Ga3AlAs4 (space group #8), (001)-plane biaxial strain: -0.5% by PBEsol -> E_strained − E_unstrained 0.469 meV/atom, mean in-plane normal stress in the tension-positive convention -0.667 GPa
Ti3SiO8 (space group #12), (001)-plane biaxial strain: -0.8% by rigid-ion Morse (force field) -> E_strained − E_unstrained 1.777 meV/atom, mean in-plane normal stress in the tension-positive convention -3.683 GPa